{"formula": "trigonal Ge2 Sb1 Sc1 Se5", "sg": "P3m1, trigonal", "xc": "r2SCAN", "remark": "doubtful: it includes the strain energy of another functional's geometry", "formation energy from the elements [eV per atom]": -0.67}
{"formula": "orthorhombic Al3 As1 Ga1 Sb3", "sg": "Amm2, orthorhombic", "xc": "r²SCAN+D3(BJ)", "remark": "doubtful: it includes the strain energy of another functional's geometry", "formation energy from the elements [eV per atom]": -0.27}
{"formula": "monoclinic Al1 Ga1 In1 Li3 O6", "sg": "Cm, monoclinic", "xc": "PBEsol", "formation energy from the elements [eV per atom]": -2.20}
{"formula": "orthorhombic Br2 Cl3 K5", "sg": "Immm, orthorhombic", "xc": "PET-OMat-S (machine-learned potential)", "formation energy from the elements [eV per atom]": -2.01}
{"formula": "chalcopyrite AgGaSe2", "xc": "r2SCAN", "formation energy from the elements [eV per atom]": -0.54, "experiment": "formation enthalpy = -239.4 kJ/mol (298 K, EMF)"}
{"formula": "rhombohedral Al2 Ga2 Ge1 Pd1", "sg": "R3m, rhombohedral", "xc": "PBEsol", "formation energy from the elements [eV per atom]": -0.27}
{"formula": "orthorhombic Co1 Ge2 Ni1", "sg": "Pmn2_1, orthorhombic", "xc": "PBE", "formation energy from the elements [eV per atom]": -0.27}
{"formula": "cubic As1 Ga4 Sb3", "sg": "P-43m, cubic", "xc": "r2SCAN", "remark": "doubtful: it includes the strain energy of another functional's geometry", "formation energy from the elements [eV per atom]": -0.26}
{"formula": "monoclinic Al1 As2 In4 P2 Sb1", "sg": "C2, monoclinic", "xc": "SCAN", "remark": "doubtful: it includes the strain energy of another functional's geometry", "formation energy from the elements [eV per atom]": -0.35}
{"formula": "zinc-blende CdTe", "sg": "F-43m, cubic", "xc": "vdW-DF", "remark": "doubtful: it includes the strain energy of another functional's geometry", "formation energy from the elements [eV per atom]": -0.40, "experiment": "formation enthalpy = -92.47 kJ/mol"}
{"formula": "monoclinic C10 Ge1 Si8 Sn1", "sg": "Pm, monoclinic", "xc": "PET-MAD-S 1.6 (machine-learned potential)", "formation energy from the elements [eV per atom]": -0.10}
{"formula": "rhombohedral Al1 La2 O6 Sc1", "sg": "R-3, rhombohedral", "xc": "PBE", "formation energy from the elements [eV per atom]": -3.41}
{"formula": "orthorhombic B1 N2 Sc1", "sg": "Pmn2_1, orthorhombic", "xc": "PBEsol", "formation energy from the elements [eV per atom]": -1.34}
{"formula": "hexagonal As1 B1", "sg": "P6_3/mmc, hexagonal", "case": "2D slab, 1 layer", "xc": "rev-vdW-DF2", "formation energy from the elements [eV per atom]": 0.52}
{"formula": "monoclinic Ge1 N2 O1 Si1", "sg": "P2_1, monoclinic", "xc": "PBEsol", "remark": "doubtful: it includes the strain energy of another functional's geometry", "formation energy from the elements [eV per atom]": -1.12}
{"formula": "monoclinic Bi1 S3 Sb1", "sg": "C2/m, monoclinic", "case": "2D slab, 1 layer", "xc": "r²SCAN+D3(BJ)", "remark": "doubtful: it includes the strain energy of another functional's geometry", "formation energy from the elements [eV per atom]": -0.35}